Zn hopping between interstitial positions in TiSi in Pnma (b < c < a) was studied in DFT-r2SCAN, where its Bader atomic charge of zinc in the transition-state configuration equals -0.66 e, its transition-state zinc magnetic moment equals 0 μB, its relaxation volume at the saddle point equals 21.6 Å3, its minimum Zn-Ti distance at the transition state equals 2.20 angstrom and its minimum Zn-Si distance at the transition state equals 2.22 angstrom.
A defect pair of N at the Se position and In at the Zn position (NSe–InZn) in sphalerite ZnSe (charge 0, atom: Zn with 1 N at 1.99 Å and 3 Se at 2.51 to 2.54 Å, 2.0 Å from the defect) was studied in DFT-r2SCAN, where its ground-state q_Bader(Zn) equals 0.91 e and its Δq_Bader(Zn) relative to the pristine bulk equals 0.10 e.
A surface Zn atom (bonded to 2 F and O, and to S of the adsorbate; 0.2 Å below the adsorbate-free surface's top heavy atom) beside intact adsorbed EtSH on fluorinated wurtzite-phase ZnO(10-10) carrying 11.9 F/nm² (adsorbate coverage of 0.75 per nm²) was studied in r²SCAN on r²SCAN+rVV10 geometries (remark: the surface is metastable, as it has a lower form; a bond of the surface opens), where its Bader atomic charge q(Zn) in the electronic ground state equals 1.30 e and its Bader charge on Zn in the core-hole state, including the charge of the hole equals 1.87 e.
Within DFT-r2SCAN, a single interstitial Zn atom in a-La2O3 (charge state +2, averaged over cells) (remark: a learned potential made the glass) is found to have a Bader charge of Zn in the initial state of the migration of 1.20 e, a total magnetic moment in the initial state of migration of 0.0 μB, a NN distance of Zn (initial state, IS, of the migration path) of 1.93 angstrom and an E_strain(IS) of the amorphous host, migration of 2.39 eV.